{"formula": "VCo₂NiSi₅", "sg": "P3m1, #156", "xc": "r²SCAN", "density of states within about 0.4 eV of the Fermi level [states/eV per atom]": 0.264}